Sc3IrGa5 in Amm2, orthorhombic | DFT-r2SCAN | mean Sc Bader volume 11.8 Å^3 | mean Ir Bader volume 23.9 Å^3 | mean Ga Bader volume 19.5 Å^3
BiCuIn4Se8 in R3m, rhombohedral | r2SCAN+rVV10 | zz component of the Bi electric-field-gradient tensor in its principal axis system -4.39 ×10²¹ V/m² | η_Q(Bi) 0.00 | Bi NQCC (absolute value) 44.8 MHz | max. NQR freq. (Bi) 7.47 MHz | zz component of the Cu electric-field-gradient tensor in its principal axis system -0.98 ×10²¹ V/m² | η_Q(Cu) 0.00
BaCuCrTe3 in P21/m | r2SCAN+rVV10 shifted to the HSE06 gap | principal refractive index at 589 nm (axis nearly normal to the ab plane) 3.26 | refractive index at 589 nm in a direction 3° from the a axis 3.76 | index of refraction for b-polarized light (589 nm) 3.89
CuNi2SeS2 in Cmc2_1, orthorhombic | DFT-r2SCAN | mean Cu Bader volume 13.4 Å^3 | mean Ni Bader volume 12.5 Å^3 | mean Se Bader volume 24.6 Å^3 | mean S Bader volume 21.3 Å^3
Rb2Pd2US4 in C2/m, monoclinic | DFT-r2SCAN | nearest-neighbour bond length d(Pd–S) 2.39 Å | nearest-neighbour bond length d(U–S) 2.64 Å | nearest-neighbour bond length d(Rb–S) 3.36 Å
VCrIrSi in F-43m, 193Ir Mössbauer spectrum | DFT-r2SCAN | Ir Mössbauer shift δ (w.r.t. Ir metal) 0.62 mm/s | QS(Ir) 0.00 mm/s
CaMnF5 in C2/c, monoclinic | r2SCAN+U | Mn NQCC (absolute value) 54.7 MHz | max. NQR freq. (Mn) 15.2 MHz
La2NiPt4Sn3 in P-4m2 | DFT-r2SCAN | avg. Bader charge (La) 1.66 e | avg. Bader charge (Ni) 0.03 e | avg. Bader charge (Pt) -1.23 e | avg. Bader charge (Sn) 0.52 e